First-principles data

monoclinic Ti2PdIrSiGe [Pm, No. 6], 1/1 SL / r2SCAN / mean distance from Ir to its 4 nearest neighbours: 2.432 Å / mean distance from Pd to its 4 nearest neighbours: 2.469 Å
monoclinic Ba2AgIrS4 [C2/m, No. 12], 1/1 SL / r2SCAN / mean distance from Ir to its 4 nearest neighbours: 2.354 Å / mean distance from Ag to its 4 nearest neighbours: 2.525 Å